Simulation summary

When Ga2Al3BSb5As (space group Cm) is calculated with B3LYP (remark: doubtful: it includes the strain energy of another functional's geometry), the mixing energy relative to Ga₂Al₃BAs₆ and Ga₂Al₃BSb₆ in the Cm structure is 16.21 meV per atom.